First-principles data

With DFT (LDA), we obtain for the (110) surface of Heusler TiCo2Sn in Fm-3m (4.2 Å film) a calculated bandgap energy of 0.00 eV.